Relaxed structures from a DFT study of Mo on Si's site at the 90° Shockley partial in Si (Fd-3m)

They can include metastable forms and reference structures, such as a clean host or a free molecule. Learned potentials proposed many of the starting structures, and made any amorphous part.

The defect in the dipole's cell (MoSi575), relaxed in r2SCAN:
576
Lattice="18.8433 -18.9121 -0.0004 21.0148 18.9121 -0.0003 0 0 15.3992" pbc="T T T"
Si 16.457 -12.988 0.045
Si 23.084 -12.985 0.048
Si 18.672 -12.198 0.04
Si 25.256 -12.148 0.043
Si 11.93 -9.848 0.027
Si 18.641 -9.838 -0.001
Si 7.477 -6.655 0.048
Si 9.707 -5.786 0.045
Si 30.726 3.39 0.038
Si 30.717 5.802 0.027
Si 32.948 6.665 0.041
Si 28.495 9.858 0.023
Si 15.175 12.154 0.039
Si 21.759 12.209 0.04
Si 17.346 12.997 0.05
Si 23.974 12.995 0.045
Si 21.007 -16.149 0.102
Si 16.555 -15.348 0.088
Si 9.697 -3.369 0.069
Si 31.759 -2.871 0.13
Si 5.072 -2.747 0.11
Si 35.358 2.756 0.097
Si 8.646 2.906 0.133
Si 4.34 3.573 0.104
Si 17.27 15.348 0.096
Si 23.877 15.357 0.094
Si 19.44 16.163 0.1
Si 37.955 -0.393 0.181
Si 2.48 0.405 0.194
Si 35.701 0.401 0.238
Si 4.738 -0.39 0.262
Si 31.313 -0.584 0.468
Si 9.088 0.626 0.534
Si 29.021 -0.529 1.294
Si 11.358 0.634 1.425
Si 15.74 -0.392 1.69
Si 22.416 -0.383 1.745
Si 18.003 0.397 1.749
Si 24.679 0.412 1.674
Si 13.148 -3.472 1.824
Si 19.904 -3.539 1.83
Si 26.498 -3.55 1.824
Si 15.448 -2.738 1.819
Si 22.142 -2.731 1.822
Si 18.284 2.745 1.813
Si 24.974 2.757 1.803
Si 11.774 2.917 1.787
Si 27.27 3.504 1.786
Si 13.987 3.607 1.805
Si 20.52 3.551 1.82
Si 15.292 -9.841 1.927
Si 21.955 -9.833 1.923
Si 28.523 -9.774 1.885
Si 17.524 -9.054 1.918
Si 24.152 -9.016 1.917
Si 17.559 -6.69 1.876
Si 24.185 -6.67 1.876
Si 13.085 -5.853 1.878
Si 19.793 -5.898 1.87
Si 26.393 -5.887 1.867
Si 28.699 -2.752 1.888
Si 14.048 5.948 1.852
Si 20.631 5.909 1.863
Si 27.334 5.877 1.855
Si 29.595 6.631 1.942
Si 16.258 6.705 1.869
Si 22.865 6.7 1.868
Si 9.686 6.819 1.871
Si 16.282 9.049 1.915
Si 29.61 9.035 1.949
Si 22.9 9.063 1.914
Si 25.132 9.845 1.923
Si 11.886 9.889 1.911
Si 18.48 9.852 1.92
Si 17.695 -16.143 2.021
Si 19.892 -15.345 2.019
Si 13.087 -13.026 1.971
Si 19.788 -12.989 1.972
Si 15.314 -12.214 1.962
Si 21.986 -12.189 1.967
Si 10.814 -9.025 1.953
Si 30.684 -6.685 1.961
Si 10.828 -6.62 1.958
Si 32.913 -6.025 1.97
Si 6.321 -5.886 1.979
Si 32.907 -3.709 1.966
Si 6.248 -3.513 2.021
Si 35.017 -2.765 2.024
Si 8.468 -2.645 2.03
Si 31.944 2.644 2.001
Si 5.44 2.775 2.039
Si 34.17 3.511 2.006
Si 7.567 3.672 2.045
Si 7.51 6.006 1.975
Si 18.446 12.205 1.967
Si 25.11 12.217 1.966
Si 20.644 13.001 1.972
Si 20.543 15.357 2.022
Si 22.738 16.153 2.027
Si 1.409 -0.399 2.113
Si 39.013 0.408 2.108
Si 34.628 -0.422 2.174
Si 5.806 0.427 2.21
Si 32.347 0.298 2.321
Si 8.086 -0.307 2.393
Si 28.043 0.388 3.312
Si 12.371 -0.3 3.419
Si 25.761 -0.374 3.579
Si 14.665 0.411 3.59
Si 16.55 -3.538 3.75
Si 18.811 -2.75 3.748
Si 25.443 -2.721 3.718
Si 12.024 -2.644 3.74
Si 19.079 -0.399 3.679
Si 21.333 0.409 3.674
Si 28.39 2.691 3.71
Si 14.994 2.756 3.72
Si 21.607 2.76 3.74
Si 17.218 3.541 3.742
Si 23.868 3.547 3.737
Si 10.772 3.767 3.738
Si 18.636 -9.842 3.848
Si 25.249 -9.788 3.844
Si 14.167 -9.05 3.847
Si 20.852 -9.046 3.84
Si 27.449 -8.987 3.808
Si 14.197 -6.668 3.807
Si 20.886 -6.686 3.8
Si 27.493 -6.651 3.788
Si 16.451 -5.901 3.796
Si 23.102 -5.878 3.791
Si 29.628 -5.669 3.828
Si 23.215 -3.519 3.753
Si 17.323 5.897 3.787
Si 23.97 5.909 3.787
Si 10.778 6.073 3.78
Si 19.538 6.699 3.793
Si 26.227 6.668 3.797
Si 12.993 6.761 3.78
Si 12.991 9.084 3.809
Si 19.573 9.057 3.839
Si 26.257 9.051 3.844
Si 15.197 9.834 3.847
Si 21.788 9.85 3.845
Si 16.549 -15.356 3.935
Si 16.451 -12.995 3.893
Si 23.092 -12.976 3.897
Si 18.667 -12.203 3.889
Si 25.265 -12.13 3.891
Si 11.929 -9.852 3.876
Si 7.476 -6.658 3.899
Si 9.706 -5.788 3.895
Si 9.696 -3.37 3.918
Si 35.353 2.743 3.943
Si 30.723 3.38 3.887
Si 30.718 5.795 3.876
Si 32.947 6.66 3.89
Si 28.495 9.854 3.875
Si 15.175 12.166 3.899
Si 21.758 12.21 3.89
Si 17.349 12.995 3.901
Si 23.973 12.999 3.896
Si 23.877 15.359 3.943
Si 21.011 -16.145 3.952
Mo 29.832 -3.151 4.006
Si 32.173 -2.951 4.036
Si 5.071 -2.745 3.959
Si 37.935 -0.398 4.037
Si 2.482 0.408 4.042
Si 8.646 2.905 3.981
Si 4.344 3.58 3.953
Si 17.25 15.344 3.956
Si 19.424 16.159 3.954
Si 4.739 -0.389 4.111
Si 35.669 0.384 4.096
Si 31.315 -0.766 4.216
Si 9.089 0.626 4.383
Si 29.029 -0.888 4.95
Si 11.358 0.634 5.274
Si 15.74 -0.392 5.539
Si 24.664 0.402 5.525
Si 22.404 -0.386 5.595
Si 18.003 0.396 5.598
Si 11.774 2.917 5.636
Si 28.527 -9.778 5.723
Si 17.555 -6.694 5.726
Si 24.145 -6.707 5.725
Si 30.703 -6.711 5.68
Si 26.356 -5.967 5.707
Si 13.084 -5.855 5.728
Si 19.789 -5.902 5.719
Si 26.317 -3.635 5.691
Si 13.147 -3.473 5.673
Si 19.896 -3.542 5.677
Si 15.447 -2.739 5.668
Si 22.132 -2.735 5.669
Si 18.283 2.745 5.662
Si 24.966 2.745 5.656
Si 20.519 3.55 5.67
Si 27.268 3.463 5.653
Si 13.987 3.607 5.653
Si 27.339 5.848 5.72
Si 14.048 5.947 5.697
Si 20.63 5.909 5.713
Si 16.258 6.704 5.717
Si 22.863 6.699 5.717
Si 9.688 6.816 5.715
Si 11.897 9.869 5.72
Si 13.08 -13.039 5.82
Si 19.782 -12.996 5.82
Si 15.308 -12.222 5.812
Si 21.98 -12.2 5.815
Si 15.288 -9.848 5.776
Si 21.941 -9.848 5.77
Si 17.52 -9.059 5.767
Si 10.813 -9.031 5.803
Si 24.137 -9.045 5.764
Si 10.827 -6.624 5.807
Si 32.919 -6.023 5.845
Si 6.321 -5.886 5.829
Si 31.944 2.604 5.827
Si 7.51 6.006 5.821
Si 29.595 6.617 5.794
Si 16.283 9.046 5.764
Si 29.609 9.026 5.8
Si 22.899 9.062 5.764
Si 25.131 9.846 5.772
Si 18.479 9.852 5.77
Si 18.447 12.206 5.82
Si 25.109 12.217 5.815
Si 20.644 13.002 5.823
Si 17.69 -16.146 5.869
Si 19.888 -15.351 5.867
Si 6.248 -3.513 5.87
Si 28.55 -3.165 5.936
Si 35.067 -2.759 5.931
Si 8.468 -2.646 5.879
Si 5.44 2.775 5.888
Si 34.165 3.494 5.851
Si 7.567 3.672 5.892
Si 20.542 15.358 5.871
Si 22.737 16.154 5.874
Si 32.977 -3.71 6.034
Si 1.408 -0.398 5.958
Si 34.574 -0.434 6.036
Si 39.01 0.407 5.954
Si 32.242 0.23 6.137
Si 5.806 0.427 6.059
Si 8.086 -0.307 6.242
Si 28.048 0.099 7.13
Si 12.371 -0.3 7.269
Si 25.727 -0.433 7.417
Si 14.664 0.412 7.439
Si 19.076 -0.4 7.53
Si 21.331 0.409 7.527
Si 28.404 2.519 7.508
Si 27.417 -6.736 7.648
Si 16.448 -5.903 7.646
Si 23.086 -5.897 7.647
Si 16.547 -3.539 7.6
Si 23.16 -3.544 7.614
Si 18.809 -2.751 7.598
Si 25.369 -2.757 7.614
Si 12.025 -2.644 7.59
Si 14.993 2.756 7.569
Si 21.605 2.759 7.59
Si 17.217 3.54 7.591
Si 23.867 3.545 7.587
Si 10.772 3.768 7.587
Si 17.322 5.896 7.637
Si 23.969 5.908 7.635
Si 10.778 6.074 7.628
Si 19.537 6.699 7.643
Si 26.225 6.671 7.642
Si 12.993 6.763 7.623
Si 12.994 9.089 7.645
Si 16.45 -12.995 7.743
Si 23.08 -12.991 7.747
Si 18.666 -12.206 7.738
Si 25.253 -12.157 7.742
Si 11.924 -9.863 7.725
Si 18.632 -9.846 7.698
Si 25.222 -9.824 7.696
Si 14.163 -9.056 7.696
Si 20.847 -9.054 7.691
Si 27.42 -9.054 7.656
Si 7.477 -6.658 7.747
Si 14.194 -6.672 7.657
Si 20.873 -6.697 7.652
Si 29.653 -6.113 7.665
Si 9.706 -5.789 7.744
Si 30.719 3.325 7.723
Si 30.711 5.759 7.722
Si 32.94 6.644 7.738
Si 19.572 9.057 7.689
Si 26.256 9.054 7.691
Si 15.204 9.823 7.702
Si 21.787 9.851 7.694
Si 28.495 9.853 7.723
Si 21.758 12.211 7.741
Si 23.972 13.001 7.745
Si 21.005 -16.151 7.801
Si 16.548 -15.354 7.785
Si 29.694 -3.821 7.818
Si 9.697 -3.371 7.767
Si 5.071 -2.746 7.807
Si 35.351 2.75 7.793
Si 8.646 2.906 7.83
Si 4.338 3.569 7.802
Si 15.183 12.152 7.761
Si 17.353 12.997 7.755
Si 17.296 15.349 7.842
Si 23.875 15.361 7.792
Si 19.458 16.165 7.819
Si 31.794 -2.886 7.872
Si 37.932 -0.396 7.88
Si 2.479 0.404 7.891
Si 35.66 0.392 7.932
Si 4.738 -0.389 7.959
Si 31.308 -0.614 8.202
Si 9.089 0.626 8.232
Si 29.04 -0.653 9.086
Si 11.359 0.635 9.124
Si 15.738 -0.391 9.39
Si 22.407 -0.389 9.443
Si 18.001 0.395 9.449
Si 24.672 0.394 9.371
Si 26.422 -3.597 9.529
Si 13.147 -3.473 9.523
Si 19.884 -3.543 9.534
Si 15.447 -2.738 9.52
Si 22.115 -2.735 9.533
Si 18.281 2.744 9.512
Si 24.974 2.737 9.498
Si 11.774 2.918 9.486
Si 27.288 3.421 9.456
Si 13.987 3.609 9.502
Si 20.517 3.55 9.519
Si 27.344 5.823 9.538
Si 14.047 5.95 9.546
Si 15.291 -9.842 9.626
Si 21.943 -9.845 9.622
Si 28.52 -9.796 9.581
Si 17.522 -9.057 9.618
Si 24.139 -9.039 9.616
Si 30.747 -6.806 9.608
Si 17.554 -6.693 9.577
Si 24.157 -6.696 9.578
Si 13.083 -5.856 9.577
Si 19.786 -5.902 9.572
Si 26.364 -5.932 9.567
Si 28.634 -2.899 9.623
Si 20.628 5.909 9.561
Si 29.595 6.608 9.634
Si 16.259 6.7 9.57
Si 22.861 6.701 9.564
Si 9.685 6.801 9.569
Si 16.285 9.041 9.62
Si 29.609 9.02 9.644
Si 22.899 9.064 9.612
Si 11.909 9.796 9.592
Si 18.48 9.851 9.622
Si 25.129 9.851 9.616
Si 17.69 -16.143 9.719
Si 19.888 -15.35 9.717
Si 13.088 -13.023 9.671
Si 19.783 -12.994 9.67
Si 15.314 -12.213 9.662
Si 21.981 -12.199 9.666
Si 10.812 -9.033 9.65
Si 10.826 -6.625 9.656
Si 32.923 -5.989 9.683
Si 6.321 -5.885 9.677
Si 6.249 -3.512 9.718
Si 8.469 -2.645 9.728
Si 31.954 2.65 9.699
Si 5.437 2.771 9.738
Si 34.175 3.517 9.705
Si 7.565 3.664 9.744
Si 7.506 5.996 9.674
Si 18.449 12.204 9.673
Si 25.109 12.221 9.662
Si 20.646 13.002 9.674
Si 20.558 15.359 9.734
Si 22.749 16.155 9.731
Si 32.879 -3.657 9.774
Si 35.005 -2.76 9.753
Si 1.406 -0.399 9.807
Si 39.008 0.409 9.799
Si 34.618 -0.415 9.894
Si 5.806 0.424 9.909
Si 8.087 -0.307 10.091
Si 32.336 0.316 10.052
Si 12.371 -0.299 11.119
Si 28.033 0.316 11.071
Si 25.743 -0.396 11.277
Si 14.663 0.415 11.29
Si 25.417 -2.738 11.439
Si 12.025 -2.643 11.44
Si 19.077 -0.398 11.379
Si 21.332 0.41 11.374
Si 28.394 2.654 11.406
Si 14.991 2.762 11.422
Si 21.607 2.76 11.437
Si 17.218 3.538 11.442
Si 23.87 3.547 11.429
Si 10.771 3.763 11.439
Si 18.636 -9.841 11.548
Si 25.224 -9.821 11.547
Si 14.167 -9.05 11.547
Si 20.851 -9.048 11.542
Si 27.421 -9.047 11.508
Si 14.196 -6.668 11.508
Si 20.881 -6.689 11.502
Si 27.423 -6.728 11.496
Si 29.643 -6.055 11.513
Si 16.45 -5.901 11.497
Si 23.095 -5.885 11.497
Si 29.659 -3.754 11.535
Si 16.547 -3.537 11.453
Si 23.196 -3.529 11.455
Si 18.807 -2.749 11.455
Si 17.323 5.892 11.488
Si 23.971 5.909 11.479
Si 10.778 6.068 11.483
Si 12.997 6.743 11.487
Si 19.537 6.697 11.493
Si 26.227 6.669 11.467
Si 13.003 9.062 11.522
Si 19.574 9.055 11.54
Si 26.257 9.052 11.526
Si 15.201 9.833 11.548
Si 21.789 9.85 11.544
Si 16.553 -15.349 11.636
Si 16.454 -12.989 11.594
Si 23.081 -12.989 11.598
Si 18.669 -12.201 11.589
Si 25.253 -12.155 11.593
Si 11.929 -9.852 11.576
Si 7.477 -6.658 11.594
Si 9.706 -5.788 11.593
Si 9.697 -3.37 11.617
Si 35.356 2.757 11.645
Si 30.726 3.375 11.589
Si 30.716 5.79 11.578
Si 32.947 6.66 11.59
Si 28.496 9.852 11.568
Si 15.173 12.166 11.604
Si 21.76 12.209 11.591
Si 17.347 12.999 11.603
Si 23.974 13 11.595
Si 23.885 15.36 11.645
Si 21.005 -16.15 11.651
Si 31.787 -2.886 11.699
Si 5.077 -2.746 11.659
Si 37.947 -0.393 11.735
Si 2.481 0.405 11.738
Si 8.645 2.902 11.681
Si 4.338 3.57 11.653
Si 17.254 15.351 11.666
Si 19.429 16.162 11.658
Si 4.739 -0.39 11.808
Si 35.689 0.402 11.793
Si 31.333 -0.603 12.046
Si 9.088 0.623 12.084
Si 29.058 -0.603 12.926
Si 11.358 0.634 12.975
Si 15.74 -0.39 13.239
Si 24.666 0.414 13.223
Si 22.408 -0.381 13.292
Si 18.004 0.396 13.3
Si 24.97 2.76 13.349
Si 11.773 2.916 13.339
Si 27.262 3.518 13.325
Si 28.519 -9.788 13.433
Si 17.56 -6.689 13.427
Si 24.168 -6.685 13.427
Si 13.084 -5.852 13.428
Si 19.794 -5.897 13.423
Si 26.374 -5.912 13.414
Si 26.439 -3.572 13.373
Si 13.147 -3.471 13.374
Si 19.903 -3.538 13.382
Si 28.651 -2.871 13.405
Si 15.446 -2.737 13.37
Si 22.141 -2.73 13.378
Si 18.284 2.745 13.363
Si 20.522 3.55 13.368
Si 13.986 3.608 13.36
Si 14.047 5.95 13.413
Si 20.631 5.908 13.411
Si 27.33 5.886 13.395
Si 16.259 6.7 13.418
Si 22.865 6.699 13.413
Si 9.685 6.807 13.42
Si 11.901 9.824 13.444
Si 13.091 -13.017 13.522
Si 19.786 -12.99 13.521
Si 15.318 -12.208 13.513
Si 21.984 -12.194 13.516
Si 15.295 -9.837 13.477
Si 21.948 -9.839 13.472
Si 17.526 -9.052 13.469
Si 10.814 -9.025 13.502
Si 24.144 -9.03 13.466
Si 30.732 -6.771 13.456
Si 10.827 -6.62 13.506
Si 32.916 -5.979 13.531
Si 6.322 -5.887 13.527
Si 7.506 5.999 13.524
Si 29.594 6.632 13.489
Si 16.284 9.041 13.463
Si 29.61 9.035 13.496
Si 22.901 9.062 13.461
Si 25.134 9.844 13.463
Si 18.48 9.85 13.47
Si 18.447 12.204 13.519
Si 25.111 12.216 13.511
Si 20.645 13.001 13.522
Si 17.694 -16.141 13.57
Si 19.891 -15.346 13.568
Si 32.864 -3.647 13.611
Si 6.251 -3.513 13.571
Si 34.995 -2.759 13.596
Si 8.469 -2.646 13.58
Si 31.959 2.661 13.552
Si 5.437 2.772 13.589
Si 34.18 3.524 13.557
Si 7.565 3.667 13.594
Si 20.55 15.357 13.569
Si 22.743 16.153 13.575
Si 1.415 -0.399 13.658
Si 34.626 -0.411 13.741
Si 39.023 0.412 13.651
Si 5.803 0.425 13.759
Si 8.085 -0.308 13.943
Si 32.347 0.324 13.899
Si 28.024 0.403 14.865
Si 12.372 -0.3 14.969
Si 25.757 -0.373 15.117
Si 14.665 0.411 15.14
Si 19.081 -0.398 15.231
Si 21.336 0.411 15.227
Si 28.388 2.714 15.234
Si 27.431 -6.711 15.345
Si 16.452 -5.899 15.346
Si 23.108 -5.873 15.347
Si 16.551 -3.535 15.301
Si 23.221 -3.517 15.307
Si 18.814 -2.749 15.301
Si 25.449 -2.718 15.293
Si 12.025 -2.643 15.291
Si 14.995 2.755 15.272
Si 21.608 2.762 15.29
Si 17.219 3.541 15.292
Si 23.869 3.552 15.285
Si 10.772 3.769 15.29
Si 17.324 5.897 15.338
Si 23.97 5.914 15.333
Si 10.777 6.075 15.335
Si 19.54 6.698 15.343
Si 26.222 6.686 15.335
Si 12.989 6.772 15.343
Si 25.229 -9.813 15.396
Si 14.168 -9.047 15.397
Si 20.857 -9.042 15.392
Si 27.424 -9.032 15.359
Si 14.198 -6.666 15.357
Si 20.892 -6.683 15.352
Si 29.644 -6.012 15.372
Si 29.62 -3.706 15.376
Si 12.986 9.101 15.385
Si 19.574 9.056 15.388
Si 26.255 9.063 15.387
Si 15.2 9.826 15.391
Si 21.79 9.849 15.393
